antiperovskite Ca3PN (Pnma); r²SCAN; gravimetric heat capacity at constant volume (298 K) 0.671 J g⁻¹ K⁻¹
orthorhombic KCuCO3F (Pmc2_1); r²SCAN; gravimetric heat capacity at constant volume (298 K) 0.683 J g⁻¹ K⁻¹
trigonal CrMnNaF6 (P321); r2SCAN+U; gravimetric heat capacity at constant volume (298 K) 0.772 J g⁻¹ K⁻¹
rhombohedral Sn2O3 (R-3); r2SCAN+rVV10; gravimetric heat capacity at constant volume (298 K) 0.344 J g⁻¹ K⁻¹
VO(PO4) (P4/n); r2SCAN+rVV10; gravimetric heat capacity at constant volume (298 K) 0.684 J g⁻¹ K⁻¹
orthorhombic Ag2GeS3 (Cmc2_1); r²SCAN; gravimetric heat capacity at constant volume (298 K) 0.358 J g⁻¹ K⁻¹
rhombohedral Ni3ZnO7 (R-3); r2SCAN+U; gravimetric heat capacity at constant volume (298 K) 0.524 J g⁻¹ K⁻¹
LaAg3S3 (R-3); r²SCAN; gravimetric heat capacity at constant volume (298 K) 0.298 J g⁻¹ K⁻¹